With r²SCAN, we obtain for Sn₂CuAg₅ (space group Pmm2) (+1% uniaxial strain along [010]) a longest center-to-vertex distance in the Sn coordination polyhedron of 3.057 Å and an average strain perpendicular to the loading direction of -0.367 %. Calculations on VGaAg₂Te₄ (space group I4̄) with PET-OMat-S (machine-learned potential) yield an isotropic shear modulus μ (Hill approximation) of 10.87 GPa, a Young's modulus E in the Hill approximation of 29.97 GPa, an elastic stiffness coefficient c11 of 50.68 GPa, an elastic stiffness coefficient c12 of 36.97 GPa, an elastic stiffness coefficient c13 of 36.29 GPa and an elastic stiffness coefficient c33 of 49.95 GPa. Calculations on Cd₃Zr (space group I4/mmm) with PET-OMAD-S (machine-learned potential) yield an elastic stiffness coefficient c44 of 47.33 GPa, a VRH Poisson's ratio of 0.338, an aggregate compressional wave velocity VP of 3.742 km s⁻¹, a polycrystalline shear wave velocity of 1.853 km s⁻¹ and a Debye temperature ΘD from the average sound velocity of 226.4 K. Calculations on CdBa₂GeO₅ (space group Pmm2) (at 6 GPa) with MACE-MPA-0 (machine-learned potential) yield a volume of 16.3 Å3/atom. With MEAM (force field), we obtain for Al₇Ni (space group I4/mmm) (+1.2% biaxial strain in the (001) plane) (remark: without LO-TO splitting) a highest Γ-point phonon frequency of 385 1/cm. With GGA-PBEsol, we obtain for Co₈GeSi₇ (space group R3) (+3.6% shear strain between [0001] and [1-100]) an average nearest-neighbor distance of 2.292 Å, a min. Ge–1NN distance of 2.328 Å and a longest center-to-vertex distance in the Ge coordination polyhedron of 2.771 Å. With vdW-DF-cx, we obtain for NiFeLi₂O₄ (space group I4̄m2) (+0.8% biaxial strain in the (110) plane) a net spin moment of 0.43 Bohr magnetons per atom. Calculations on SnSi₃C₂Ge₂ (space group Cm) (+1% biaxial strain in the (001) plane) with LAK yield a computed minimum vertical band gap of 0.534 eV. With LDA, we obtain for CsTlBrF2 (space group Imm2) a computed energy gap of 1.96 eV. With HSE06@PBE, we obtain for SnHfSr₂O₆ (space group P4/m) a computed minimum vertical band gap of 5.364 eV. Calculations on Ru₃LaSi₂ (space group P6/mmm) (started as P6/mmm) with GGA-PBEsol yield a computed energy gap of 0.00 eV. As measured, Ru3LaSi2 (phase not stated) has a band gap of 0 eV (a metal, no gap). Calculations on tetragonal HfSrO₃ (space group I4/mcm) (+0.75% uniaxial strain along [100]) with GGA-PBE (remark: without LO-TO splitting) yield a highest Γ-point phonon frequency of 801 1/cm. With GGA-PBEsol, we obtain for hexagonal close-packed Pd a bulk modulus B of 202 GPa. Experimentally, Pd (fcc, Fm-3m) has a bulk modulus of 193 GPa (298 K, from elastic constants). Calculations on SnAgCa₂ (space group Amm2) with r²SCAN (remark: doubtful: it includes the strain energy of another functional's geometry) yield a formation energy per atom of -0.50 eV atom⁻¹. With r²SCAN, we obtain for GaSc₂YN₄ (space group R3̄m) a direction-averaged hole mass mh (harmonic mean) of 0.626 mₑ, an isotropic shear modulus μ (Hill approximation) of 104.3 GPa, a Young's modulus E in the Hill approximation of 266.6 GPa, an elastic stiffness coefficient c11 of 366.6 GPa and an elastic stiffness coefficient c12 of 135.1 GPa. Calculations on face-centered cubic Mo with r²SCAN yield a lattice parameter a of 3.993 Å, a volumetric mass density of 10.01 g cm⁻³, an average nearest-neighbor distance of 2.823 Å and a shortest distance between molybdenum and a neighbouring atom of 2.823 Å. Measurements on Mo (cubic, Im-3m) find a density of 10.2 g/cm³. With LDA, we obtain for MoWS₂Se₂ (space group P6̄m2) (-2% uniaxial strain along [1-100]) a volume of 18.1 Å3/atom. With WC, we obtain for LuLiRb₂Cl₆ (space group R3̄m) a direction-averaged hole mass mh (harmonic mean) of 1.652 mₑ. Calculations on Na₃HF₂ (space group C2/m) (-1.6% uniaxial strain along [100]) with PET-OMAD-S (machine-learned potential) yield an energy relative to the unstrained structure of 0.738 meV/atom and an axial stress under uniaxial loading (tensile positive) of -1.174 GPa. Calculations on AlB₃N₄ (space group P3m1) with GFN1-xTB (tight binding) yield a computed energy gap of 1.19 eV. Calculations on ZrSSe (space group Cm) with GGA-PBEsol yield an average distance from the Zr site to its 6 nearest neighbors of 2.614 Å. Calculations on MoW₂C₃ (space group P6̄m2) with MS2 (remark: doubtful: it includes the strain energy of another functional's geometry) yield a formation energy per atom of -0.11 eV atom⁻¹. Calculations on ErCoGa5 (space group P4/mmm) with r²SCAN (remark: doubtful: it includes the strain energy of another functional's geometry) yield a formation energy per atom of -0.40 eV atom⁻¹. Calculations on BAl₅N₅P (space group P3m1) (+2.4% uniaxial strain along [0001], other dimensions held) with LDA yield a direction-averaged hole mass mh (harmonic mean) of 0.394 mₑ, an energy relative to the unstrained structure of 6.790 meV/atom and an axial stress under uniaxial loading (tensile positive) of 9.079 GPa.